Calculated properties

α-cristobalite SiO2(101) with 4.9 single silanols per nm², band of the bend of OH bonded to Si (one mode per cell) at the reacting site after the step O-SiMe3* + GaMe3 → O-GaMe2* + SiMe4 (earlier: SiMe3(NMe2) binds at O-H and loses NMe2 as HNMe2), 1.6 nm² cell
functional: r2SCAN+rVV10
remark: not checked against measurements; the product may have lower forms
infrared intensity (per cell, field normal to the surface): 4.1 km/mol